Relaxed structures from a DFT study of Ru substituting for Si at the (112)[1-10] symmetric tilt grain boundary in C11b WSi2

They can include metastable forms and reference structures, such as a clean host or a free molecule. Learned potentials proposed many of the starting structures, and made any amorphous part.

A periodic cell (RuSi111W56), relaxed in r2SCAN with the first 20 atoms held:
168
Lattice="9.0838 0 0 4.5419 9.0292 0 0 0 28.2656" pbc="T T T"
W 1.135 0.499 0
W 5.677 0.499 0
W 5.677 5.014 0
W 10.219 5.014 0
Si 3.406 3.992 1.119
Si 7.948 3.992 1.119
Si 7.948 8.506 1.119
Si 12.49 8.506 1.119
Si 5.677 2.716 1.341
Si 10.219 2.716 1.341
Si 5.677 7.231 1.341
Si 10.219 7.231 1.341
Si 5.677 2.716 26.925
Si 10.219 2.716 26.925
Si 5.677 7.231 26.925
Si 10.219 7.231 26.925
Si 3.406 3.992 27.147
Si 7.948 3.992 27.147
Si 7.948 8.506 27.147
Si 12.49 8.506 27.147
W 3.406 1.679 2.208
W 7.948 1.679 2.207
W 3.406 6.193 2.207
W 7.948 6.194 2.207
Si 1.135 0.541 2.761
Si 5.676 0.541 2.761
Si 5.676 5.056 2.76
Si 10.219 5.055 2.76
Si 3.406 3.946 3.559
Si 7.948 3.946 3.554
Si 7.948 8.46 3.553
Si 12.49 8.46 3.552
W 5.676 2.808 4.092
W 10.219 2.808 4.092
W 5.677 7.323 4.091
W 10.218 7.323 4.091
Si 3.406 1.689 4.757
Si 7.947 1.687 4.753
Si 3.406 6.202 4.754
Si 7.948 6.203 4.756
Si 1.136 0.55 5.417
Si 5.676 0.55 5.417
Si 5.675 5.061 5.415
Si 10.22 5.061 5.415
W 7.947 3.946 6.096
W 3.405 3.953 6.103
W 7.947 8.465 6.099
W 12.489 8.467 6.088
Si 5.671 2.827 6.715
Si 10.224 2.827 6.715
Si 5.677 7.338 6.71
Si 10.218 7.338 6.71
Si 3.405 1.703 7.416
Si 7.947 1.687 7.399
Si 3.406 6.206 7.404
Si 7.947 6.2 7.408
W 1.145 0.569 8.017
W 5.666 0.569 8.017
W 5.686 5.077 8.012
W 10.208 5.077 8.012
Si 7.947 3.966 8.711
Si 7.947 8.475 8.704
Si 12.489 8.482 8.695
Si 3.405 3.99 8.797
Si 5.671 2.819 9.36
Si 10.223 2.819 9.36
Si 5.689 7.334 9.358
Si 10.205 7.334 9.358
W 3.405 1.715 10.035
W 7.947 1.694 10.013
W 7.947 6.214 10.033
W 3.405 6.274 9.973
Si 1.133 0.556 10.569
Si 5.677 0.556 10.569
Si 5.598 5.039 10.56
Si 10.294 5.039 10.56
Si 12.488 8.477 11.341
Si 7.946 3.969 11.377
Si 7.946 8.476 11.366
Ru 3.404 4.116 11.776
W 5.752 2.762 11.898
W 10.141 2.762 11.898
W 5.692 7.335 11.903
W 10.201 7.335 11.903
Si 3.405 1.776 12.718
Si 3.405 6.358 12.723
Si 7.946 1.783 12.82
Si 7.947 6.275 12.774
Si 1.112 0.492 13.007
Si 5.697 0.493 13.007
Si 5.572 4.993 12.964
Si 10.32 4.994 12.964
W 7.946 8.512 14.133
W 7.946 3.999 14.173
W 12.488 8.487 14.155
W 3.404 3.971 14.333
Si 5.691 5.012 15.22
Si 10.201 5.012 15.22
Si 1.141 0.504 15.252
Si 5.668 0.504 15.252
Si 3.405 1.755 15.516
Si 7.947 1.777 15.482
Si 3.405 6.279 15.51
Si 7.947 6.291 15.458
W 5.671 2.815 16.363
W 10.222 2.815 16.364
W 5.677 7.335 16.355
W 10.216 7.335 16.355
Si 7.947 3.96 16.895
Si 7.947 8.46 16.908
Si 12.489 8.467 16.905
Si 3.405 3.958 16.957
Si 1.132 0.554 17.693
Si 5.678 0.554 17.693
Si 5.677 5.074 17.684
Si 10.216 5.074 17.684
W 7.947 1.692 18.245
W 7.947 6.208 18.247
W 3.405 1.687 18.25
W 3.405 6.21 18.266
Si 5.675 2.815 18.903
Si 10.219 2.815 18.903
Si 5.677 7.329 18.9
Si 10.216 7.329 18.901
Si 3.405 3.955 19.573
Si 7.947 3.956 19.559
Si 7.947 8.466 19.564
Si 12.489 8.471 19.564
W 1.135 0.557 20.248
W 5.676 0.557 20.248
W 5.677 5.07 20.247
W 10.218 5.07 20.247
Si 3.405 1.677 20.863
Si 7.947 1.679 20.858
Si 3.405 6.196 20.863
Si 7.947 6.193 20.857
Si 5.677 2.817 21.553
Si 10.218 2.817 21.553
Si 5.677 7.332 21.553
Si 10.218 7.332 21.553
W 3.406 3.94 22.171
W 7.947 3.939 22.168
W 7.947 8.454 22.169
W 12.489 8.454 22.169
Si 1.135 0.54 22.848
Si 5.677 0.54 22.848
Si 5.677 5.054 22.848
Si 10.218 5.054 22.848
Si 3.406 1.68 23.512
Si 7.948 1.681 23.511
Si 3.406 6.195 23.512
Si 7.948 6.195 23.511
W 5.677 2.802 24.174
W 10.219 2.802 24.173
W 5.677 7.317 24.173
W 10.219 7.317 24.173
Si 3.406 3.939 24.714
Si 7.948 3.94 24.712
Si 7.948 8.454 24.712
Si 12.489 8.454 24.712
Si 1.135 0.537 25.506
Si 5.677 0.537 25.506
Si 5.677 5.052 25.506
Si 10.219 5.052 25.506
W 3.406 1.676 26.057
W 7.948 1.676 26.057
W 3.406 6.191 26.058
W 7.948 6.19 26.057

A periodic cell (RuSi111W56), relaxed in r2SCAN with the first 20 atoms held:
168
Lattice="9.0838 0 0 4.5419 9.0292 0 0 0 28.2656" pbc="T T T"
W 1.135 0.499 0
W 5.677 0.499 0
W 5.677 5.014 0
W 10.219 5.014 0
Si 3.406 3.992 1.119
Si 7.948 3.992 1.119
Si 7.948 8.506 1.119
Si 12.49 8.506 1.119
Si 5.677 2.716 1.341
Si 10.219 2.716 1.341
Si 5.677 7.231 1.341
Si 10.219 7.231 1.341
Si 5.677 2.716 26.925
Si 10.219 2.716 26.925
Si 5.677 7.231 26.925
Si 10.219 7.231 26.925
Si 3.406 3.992 27.147
Si 7.948 3.992 27.147
Si 7.948 8.506 27.147
Si 12.49 8.506 27.147
W 3.406 1.678 2.206
W 7.948 1.678 2.207
W 3.406 6.193 2.208
W 7.948 6.192 2.208
Si 1.135 0.539 2.759
Si 5.677 0.539 2.759
Si 5.677 5.055 2.76
Si 10.219 5.055 2.76
Si 3.406 3.944 3.552
Si 7.948 3.944 3.553
Si 7.948 8.458 3.552
Si 12.489 8.458 3.554
W 5.677 2.807 4.09
W 10.218 2.807 4.09
W 5.677 7.322 4.092
W 10.218 7.322 4.092
Si 3.406 1.685 4.75
Si 7.947 1.685 4.753
Si 3.406 6.2 4.755
Si 7.948 6.199 4.754
Si 1.134 0.545 5.414
Si 5.677 0.545 5.414
Si 5.675 5.062 5.417
Si 10.219 5.062 5.416
W 3.405 3.948 6.094
W 7.947 3.948 6.097
W 7.947 8.46 6.095
W 12.489 8.46 6.1
Si 5.678 2.824 6.706
Si 10.216 2.824 6.706
Si 5.677 7.338 6.713
Si 10.217 7.338 6.713
Si 3.405 1.681 7.386
Si 7.947 1.687 7.404
Si 3.405 6.202 7.414
Si 7.947 6.203 7.409
W 1.134 0.564 8.011
W 5.676 0.564 8.011
W 5.671 5.081 8.016
W 10.224 5.081 8.016
Si 3.405 3.959 8.708
Si 7.947 3.973 8.708
Si 7.947 8.479 8.712
Si 12.489 8.476 8.715
Si 5.673 2.822 9.339
Si 10.221 2.822 9.339
Si 5.676 7.338 9.374
Si 10.218 7.338 9.374
W 3.405 1.69 9.992
W 7.947 1.703 10.007
W 3.405 6.198 10.038
W 7.947 6.232 10.014
Si 1.119 0.561 10.568
Si 5.692 0.561 10.568
Si 5.69 5.079 10.578
Si 10.204 5.079 10.578
Si 3.405 3.929 11.393
Si 7.947 3.998 11.356
Si 7.947 8.536 11.43
Si 12.489 8.486 11.4
W 5.74 2.826 11.852
W 10.154 2.827 11.852
W 5.664 7.328 11.912
W 10.229 7.328 11.911
Si 7.947 1.763 12.773
Si 3.405 6.305 12.82
Si 7.947 6.316 12.802
Ru 3.405 1.875 12.903
Si 1.318 0.543 12.954
Si 5.49 0.543 12.954
Si 5.67 5.008 13.013
Si 10.222 5.009 13.013
W 7.946 3.995 14.119
W 3.404 4.04 14.243
W 7.946 8.527 14.227
W 12.488 8.527 14.162
Si 1.096 0.49 15.228
Si 5.713 0.49 15.228
Si 5.663 5.033 15.261
Si 10.23 5.033 15.261
Si 3.405 1.788 15.489
Si 7.947 1.793 15.465
Si 3.405 6.321 15.508
Si 7.947 6.291 15.494
W 5.682 2.826 16.367
W 10.213 2.826 16.366
W 5.676 7.34 16.373
W 10.218 7.34 16.373
Si 3.405 3.968 16.926
Si 7.947 3.963 16.904
Si 7.947 8.486 16.915
Si 12.489 8.484 16.915
Si 1.136 0.567 17.686
Si 5.674 0.567 17.685
Si 5.674 5.08 17.698
Si 10.22 5.08 17.698
W 7.947 6.214 18.248
W 3.405 1.705 18.259
W 7.947 1.7 18.254
W 3.405 6.218 18.27
Si 5.68 2.823 18.904
Si 10.214 2.823 18.904
Si 5.677 7.34 18.909
Si 10.217 7.34 18.909
Si 3.405 3.964 19.569
Si 7.947 3.962 19.563
Si 7.947 8.478 19.565
Si 12.489 8.479 19.565
W 1.135 0.564 20.252
W 5.676 0.564 20.252
W 5.678 5.079 20.255
W 10.216 5.079 20.255
Si 3.406 1.687 20.86
Si 7.947 1.686 20.86
Si 3.405 6.203 20.865
Si 7.947 6.201 20.862
Si 5.676 2.823 21.555
Si 10.219 2.823 21.555
Si 5.677 7.339 21.555
Si 10.218 7.338 21.555
W 3.406 3.946 22.173
W 7.947 3.946 22.172
W 7.947 8.46 22.171
W 12.489 8.461 22.173
Si 1.135 0.546 22.849
Si 5.677 0.546 22.849
Si 5.677 5.06 22.851
Si 10.218 5.06 22.851
Si 3.406 1.685 23.513
Si 7.948 1.685 23.512
Si 3.406 6.2 23.513
Si 7.948 6.2 23.512
W 5.676 2.806 24.176
W 10.219 2.806 24.176
W 5.677 7.321 24.175
W 10.219 7.321 24.175
Si 3.406 3.943 24.714
Si 7.948 3.943 24.713
Si 7.948 8.458 24.714
Si 12.49 8.458 24.714
Si 1.135 0.54 25.506
Si 5.677 0.54 25.506
Si 5.677 5.054 25.506
Si 10.219 5.054 25.506
W 3.406 1.678 26.059
W 7.948 1.678 26.059
W 3.406 6.193 26.059
W 7.948 6.193 26.059

A periodic cell (RuSi111W56), relaxed in r2SCAN with the first 20 atoms held:
168
Lattice="9.0838 0 0 4.5419 9.0292 0 0 0 28.2656" pbc="T T T"
W 1.135 0.499 0
W 5.677 0.499 0
W 5.677 5.014 0
W 10.219 5.014 0
Si 3.406 3.992 1.119
Si 7.948 3.992 1.119
Si 7.948 8.506 1.119
Si 12.49 8.506 1.119
Si 5.677 2.716 1.341
Si 10.219 2.716 1.341
Si 5.677 7.231 1.341
Si 10.219 7.231 1.341
Si 5.677 2.716 26.925
Si 10.219 2.716 26.925
Si 5.677 7.231 26.925
Si 10.219 7.231 26.925
Si 3.406 3.992 27.147
Si 7.948 3.992 27.147
Si 7.948 8.506 27.147
Si 12.49 8.506 27.147
W 3.407 1.679 2.209
W 7.947 1.679 2.208
W 3.405 6.194 2.21
W 7.949 6.194 2.21
Si 1.135 0.541 2.757
Si 5.677 0.541 2.763
Si 5.677 5.053 2.759
Si 10.219 5.058 2.763
Si 3.406 3.945 3.555
Si 7.948 3.945 3.555
Si 7.948 8.46 3.556
Si 12.489 8.46 3.556
W 5.677 2.809 4.096
W 10.219 2.811 4.089
W 5.677 7.321 4.089
W 10.219 7.324 4.098
Si 3.407 1.689 4.758
Si 7.946 1.689 4.758
Si 3.406 6.202 4.758
Si 7.947 6.202 4.758
Si 1.135 0.545 5.394
Si 5.676 0.547 5.426
Si 5.676 5.063 5.42
Si 10.218 5.064 5.422
W 3.406 3.951 6.103
W 7.947 3.951 6.104
W 7.948 8.464 6.1
W 12.489 8.464 6.1
Si 5.676 2.825 6.714
Si 10.218 2.828 6.716
Si 5.676 7.339 6.713
Si 10.218 7.337 6.724
Si 3.407 1.69 7.409
Si 7.946 1.69 7.409
Si 3.399 6.208 7.415
Si 7.953 6.208 7.415
W 1.134 0.57 7.967
W 5.676 0.576 8.03
W 5.676 5.081 8.022
W 10.218 5.074 8.024
Si 3.399 3.968 8.714
Si 7.953 3.968 8.714
Si 7.92 8.494 8.736
Si 12.516 8.493 8.736
Si 5.676 2.829 9.354
Si 10.218 2.77 9.415
Si 5.675 7.316 9.358
Si 10.218 7.343 9.377
W 3.417 1.713 10.041
W 7.935 1.712 10.042
W 3.389 6.202 10.03
W 7.963 6.202 10.03
Ru 1.136 0.402 10.615
Si 5.676 0.558 10.582
Si 5.676 5.076 10.588
Si 10.218 5.067 10.583
Si 3.404 3.967 11.378
Si 7.949 3.967 11.378
Si 7.921 8.502 11.423
Si 12.516 8.501 11.421
W 5.676 2.813 11.902
W 10.219 2.857 11.948
W 10.218 7.345 11.928
W 5.676 7.265 11.957
Si 3.4 1.791 12.804
Si 7.952 1.791 12.804
Si 3.402 6.296 12.817
Si 7.95 6.295 12.817
Si 1.134 0.523 12.967
Si 5.676 0.52 13.021
Si 5.676 4.99 13.028
Si 10.218 5.047 13.027
W 3.397 4.004 14.15
W 7.954 4.004 14.15
W 7.966 8.517 14.177
W 12.468 8.517 14.178
Si 1.133 0.5 15.224
Si 5.676 0.5 15.263
Si 5.675 5.032 15.263
Si 10.217 5.026 15.265
Si 3.405 1.782 15.478
Si 7.946 1.782 15.478
Si 3.401 6.296 15.489
Si 7.951 6.296 15.489
W 10.218 2.819 16.348
W 5.676 2.824 16.358
W 5.676 7.339 16.359
W 10.217 7.332 16.369
Si 3.406 3.96 16.901
Si 7.946 3.96 16.901
Si 7.947 8.478 16.905
Si 12.488 8.478 16.905
Si 1.134 0.561 17.682
Si 5.676 0.56 17.696
Si 5.676 5.074 17.698
Si 10.218 5.072 17.696
W 3.404 1.698 18.245
W 7.947 1.698 18.245
W 3.405 6.21 18.246
W 7.947 6.21 18.246
Si 5.676 2.818 18.899
Si 10.218 2.816 18.895
Si 5.676 7.335 18.899
Si 10.218 7.333 18.905
Si 3.405 3.958 19.561
Si 7.947 3.958 19.561
Si 7.947 8.474 19.56
Si 12.489 8.474 19.56
W 1.134 0.559 20.244
W 5.676 0.559 20.248
W 5.676 5.074 20.248
W 10.218 5.074 20.247
Si 3.405 1.682 20.856
Si 7.948 1.682 20.856
Si 3.406 6.196 20.858
Si 7.947 6.196 20.858
Si 5.676 2.82 21.552
Si 10.218 2.819 21.55
Si 5.676 7.335 21.551
Si 10.218 7.334 21.552
W 3.405 3.942 22.167
W 7.947 3.942 22.167
W 7.947 8.457 22.167
W 12.489 8.456 22.167
Si 1.135 0.542 22.845
Si 5.677 0.542 22.847
Si 5.677 5.056 22.847
Si 10.218 5.056 22.847
Si 3.406 1.683 23.51
Si 7.948 1.683 23.51
Si 3.406 6.197 23.51
Si 7.948 6.197 23.51
W 5.677 2.804 24.172
W 10.219 2.804 24.171
W 5.677 7.319 24.171
W 10.219 7.318 24.172
Si 3.406 3.941 24.711
Si 7.948 3.941 24.711
Si 7.948 8.456 24.712
Si 12.49 8.455 24.712
Si 1.135 0.539 25.504
Si 5.677 0.538 25.505
Si 5.677 5.053 25.504
Si 10.219 5.053 25.505
W 3.406 1.677 26.057
W 7.948 1.677 26.057
W 3.406 6.191 26.056
W 7.948 6.191 26.056

A periodic cell (RuSi111W56), relaxed in r2SCAN with the first 20 atoms held:
168
Lattice="9.0838 0 0 4.5419 9.0292 0 0 0 28.2656" pbc="T T T"
W 1.135 0.499 0
W 5.677 0.499 0
W 5.677 5.014 0
W 10.219 5.014 0
Si 3.406 3.992 1.119
Si 7.948 3.992 1.119
Si 7.948 8.506 1.119
Si 12.49 8.506 1.119
Si 5.677 2.716 1.341
Si 10.219 2.716 1.341
Si 5.677 7.231 1.341
Si 10.219 7.231 1.341
Si 5.677 2.716 26.925
Si 10.219 2.716 26.925
Si 5.677 7.231 26.925
Si 10.219 7.231 26.925
Si 3.406 3.992 27.147
Si 7.948 3.992 27.147
Si 7.948 8.506 27.147
Si 12.49 8.506 27.147
W 3.406 1.677 2.212
W 7.948 1.677 2.212
W 3.406 6.192 2.211
W 7.948 6.192 2.211
Si 1.135 0.54 2.765
Si 5.677 0.54 2.763
Si 5.677 5.055 2.764
Si 10.219 5.054 2.763
Si 3.406 3.942 3.556
Si 7.947 3.942 3.556
Si 7.947 8.458 3.558
Si 12.49 8.458 3.558
W 5.677 2.807 4.096
W 10.219 2.806 4.097
W 5.677 7.321 4.098
W 10.219 7.321 4.096
Si 3.405 1.685 4.76
Si 7.948 1.685 4.76
Si 3.406 6.2 4.758
Si 7.947 6.2 4.758
Si 1.135 0.546 5.433
Si 5.676 0.545 5.422
Si 5.676 5.061 5.425
Si 10.218 5.062 5.42
W 3.405 3.944 6.103
W 7.947 3.944 6.103
W 7.945 8.462 6.104
W 12.491 8.462 6.104
Si 5.676 2.822 6.716
Si 10.218 2.825 6.717
Si 5.676 7.34 6.717
Si 10.218 7.34 6.718
Si 3.405 1.683 7.413
Si 7.947 1.683 7.413
Si 3.404 6.205 7.414
Si 7.948 6.205 7.414
W 1.134 0.565 8.049
W 5.676 0.564 8.025
W 5.676 5.074 8.023
W 10.218 5.082 8.011
Si 3.408 3.967 8.707
Si 7.944 3.967 8.707
Si 7.942 8.481 8.724
Si 12.494 8.481 8.724
Si 10.218 2.82 9.346
Si 5.676 7.343 9.343
Si 5.676 2.82 9.372
Si 10.218 7.334 9.371
W 3.4 1.697 10.035
W 7.952 1.697 10.035
W 3.406 6.224 10.023
W 7.946 6.224 10.023
Si 5.676 0.553 10.574
Si 5.676 5.09 10.594
Si 10.218 5.074 10.564
Si 1.134 0.569 10.707
Si 3.401 3.962 11.353
Si 7.95 3.962 11.353
Si 7.926 8.483 11.387
Si 12.509 8.483 11.388
W 5.676 2.817 11.897
W 10.218 2.9 11.883
W 5.675 7.267 11.903
W 10.217 7.345 11.929
Si 3.333 1.729 12.742
Si 8.017 1.729 12.742
Si 3.373 6.266 12.775
Si 7.978 6.266 12.775
Si 5.675 0.539 12.995
Si 5.675 4.987 13.013
Si 10.217 5.048 13.008
Ru 1.131 1.55 14.133
W 3.352 3.974 14.133
W 7.997 3.974 14.133
Si 5.675 8.272 14.133
W 8.074 8.48 14.132
W 12.36 8.479 14.133
Si 5.676 0.539 15.27
Si 5.676 4.987 15.253
Si 10.218 5.048 15.258
Si 3.333 1.73 15.522
Si 8.018 1.729 15.523
Si 3.374 6.266 15.49
Si 7.978 6.266 15.49
W 10.218 7.345 16.337
W 5.676 2.817 16.369
W 10.218 2.899 16.383
W 5.676 7.267 16.363
Si 3.401 3.962 16.913
Si 7.95 3.962 16.913
Si 7.926 8.483 16.878
Si 12.509 8.483 16.878
Si 1.134 0.569 17.558
Si 5.676 0.553 17.692
Si 5.676 5.09 17.672
Si 10.218 5.074 17.702
W 3.4 1.697 18.231
W 7.952 1.697 18.231
W 3.406 6.224 18.243
W 7.946 6.224 18.243
Si 5.676 2.821 18.893
Si 10.218 2.82 18.92
Si 5.676 7.343 18.922
Si 10.218 7.334 18.894
Si 7.942 8.481 19.542
Si 12.494 8.481 19.542
Si 3.409 3.967 19.559
Si 7.944 3.967 19.558
W 1.134 0.565 20.217
W 5.676 0.564 20.24
W 5.676 5.074 20.243
W 10.218 5.082 20.255
Si 3.405 1.683 20.853
Si 7.947 1.683 20.853
Si 3.404 6.205 20.852
Si 7.948 6.205 20.852
Si 5.676 2.822 21.55
Si 10.218 2.825 21.548
Si 5.676 7.34 21.549
Si 10.218 7.34 21.547
W 3.405 3.944 22.163
W 7.947 3.944 22.163
W 7.945 8.462 22.162
W 12.491 8.462 22.162
Si 1.135 0.546 22.832
Si 5.677 0.545 22.843
Si 5.677 5.061 22.841
Si 10.218 5.062 22.845
Si 3.405 1.685 23.506
Si 7.948 1.685 23.506
Si 3.406 6.2 23.508
Si 7.947 6.2 23.508
W 5.677 2.807 24.17
W 10.219 2.806 24.168
W 5.677 7.321 24.168
W 10.219 7.321 24.169
Si 3.406 3.942 24.71
Si 7.947 3.942 24.71
Si 7.947 8.458 24.708
Si 12.49 8.458 24.708
Si 1.135 0.541 25.5
Si 5.677 0.54 25.502
Si 5.677 5.055 25.501
Si 10.219 5.054 25.503
W 3.406 1.678 26.054
W 7.948 1.678 26.054
W 3.406 6.192 26.055
W 7.948 6.192 26.055

A slab (RuSi111W56), relaxed in r2SCAN with the first 20 atoms held:
168
Lattice="9.0838 0 0 4.5419 9.0292 0 0 0 40.47" pbc="T T F"
Si 5.676 2.762 17.906
Si 10.218 2.762 17.906
Si 5.676 7.276 17.906
Si 10.218 7.276 17.906
Si 3.405 4.038 18.129
Si 7.947 4.038 18.129
Si 7.947 8.552 18.129
Si 12.489 8.552 18.129
W 1.134 0.542 19.252
W 5.676 0.542 19.252
W 5.676 5.057 19.252
W 10.218 5.057 19.252
Si 3.405 4.036 20.371
Si 7.947 4.036 20.371
Si 7.947 8.551 20.371
Si 12.489 8.551 20.371
Si 5.676 2.761 20.596
Si 10.218 2.761 20.596
Si 5.676 7.275 20.596
Si 10.218 7.275 20.596
Si 3.405 2.214 6.501
Si 7.947 2.214 6.501
Si 3.405 6.728 6.501
Si 7.947 6.728 6.501
W 5.676 2.813 7.373
W 10.218 2.813 7.373
W 5.676 7.328 7.373
W 10.217 7.328 7.373
Si 3.405 4.011 7.985
Si 7.947 4.011 7.985
Si 7.947 8.525 7.985
Si 12.489 8.525 7.985
Si 1.134 0.601 8.484
Si 5.676 0.601 8.484
Si 5.676 5.116 8.484
Si 10.218 5.116 8.484
W 3.405 1.74 9.261
W 7.947 1.74 9.261
W 3.405 6.255 9.261
W 7.947 6.255 9.261
Si 5.676 2.853 9.884
Si 10.218 2.853 9.884
Si 5.676 7.368 9.884
Si 10.218 7.368 9.884
Si 3.405 3.996 10.536
Si 7.947 3.996 10.536
Si 7.947 8.511 10.536
Si 12.489 8.511 10.536
W 1.134 0.605 11.209
W 5.676 0.605 11.209
W 5.676 5.12 11.209
W 10.218 5.12 11.209
Si 3.405 1.729 11.84
Si 7.947 1.729 11.84
Si 3.405 6.243 11.84
Si 7.947 6.243 11.84
Si 5.676 2.862 12.527
Si 10.218 2.862 12.527
Si 5.676 7.377 12.527
Si 10.218 7.377 12.527
W 3.405 3.992 13.15
W 7.947 3.992 13.15
W 7.947 8.507 13.15
W 12.489 8.507 13.15
Si 1.134 0.593 13.813
Si 5.676 0.593 13.813
Si 5.676 5.108 13.813
Si 10.218 5.108 13.813
Si 3.405 1.728 14.491
Si 7.947 1.728 14.491
Si 3.405 6.243 14.491
Si 7.947 6.243 14.491
W 5.676 2.853 15.151
W 10.218 2.853 15.151
W 5.676 7.368 15.151
W 10.218 7.368 15.151
Si 3.405 3.989 15.691
Si 7.947 3.989 15.691
Si 7.947 8.503 15.691
Si 12.489 8.503 15.691
Si 1.134 0.586 16.48
Si 5.676 0.586 16.48
Si 5.676 5.101 16.48
Si 10.218 5.101 16.48
W 3.405 1.722 17.04
W 7.947 1.722 17.04
W 3.405 6.237 17.04
W 7.947 6.237 17.04
W 3.405 1.721 21.465
W 7.947 1.721 21.465
W 3.405 6.236 21.465
W 7.947 6.236 21.465
Si 1.134 0.584 22.017
Si 5.676 0.584 22.018
Si 5.676 5.099 22.018
Si 10.218 5.099 22.017
Si 3.405 3.987 22.808
Si 7.947 3.987 22.808
Si 7.947 8.502 22.81
Si 12.488 8.502 22.81
W 5.676 2.851 23.354
W 10.218 2.852 23.352
W 5.676 7.366 23.355
W 10.218 7.366 23.354
Si 3.405 1.729 24.01
Si 7.947 1.729 24.01
Si 3.405 6.244 24.011
Si 7.947 6.244 24.011
Si 1.134 0.59 24.681
Si 5.676 0.591 24.684
Si 5.676 5.106 24.684
Si 10.218 5.108 24.68
W 3.405 3.992 25.357
W 7.946 3.992 25.356
W 7.946 8.508 25.357
W 12.489 8.508 25.358
Si 5.676 2.868 25.976
Si 10.218 2.867 25.969
Si 5.676 7.382 25.977
Si 10.218 7.384 25.976
Si 3.403 1.727 26.655
Si 7.948 1.727 26.655
Si 3.407 6.248 26.664
Si 7.944 6.248 26.664
W 1.134 0.609 27.298
W 5.676 0.613 27.302
W 5.676 5.124 27.299
W 10.218 5.125 27.285
Si 3.411 4.003 27.957
Si 7.941 4.003 27.957
Si 7.943 8.514 27.968
Si 12.493 8.514 27.968
Si 5.676 2.862 28.634
Si 10.217 2.858 28.587
Si 5.676 7.371 28.622
Si 10.218 7.376 28.624
W 3.402 1.739 29.266
W 7.95 1.739 29.266
W 3.402 6.255 29.26
W 7.949 6.255 29.259
Si 1.134 0.597 29.936
Si 5.676 0.607 29.932
Si 5.676 5.134 29.942
Si 10.218 5.134 29.901
Si 3.417 3.998 30.591
Si 7.934 3.998 30.591
Si 7.922 8.489 30.608
Si 12.513 8.489 30.608
W 10.218 2.879 31.128
W 5.676 2.865 31.206
W 5.676 7.352 31.198
W 10.217 7.37 31.211
Si 3.372 1.691 31.943
Si 7.979 1.69 31.943
Si 3.401 6.244 32.057
Si 7.95 6.244 32.056
Si 5.675 0.638 32.476
Si 5.676 5.13 32.488
Si 10.218 5.115 32.453
Ru 1.134 1.332 33.148
W 3.37 3.917 33.103
W 7.981 3.917 33.103
W 7.962 8.504 33.083
W 12.472 8.505 33.083
Si 5.675 8.045 33.811
Si 10.217 7.848 33.939
Si 5.676 3.372 33.989
Si 10.217 3.499 34.197
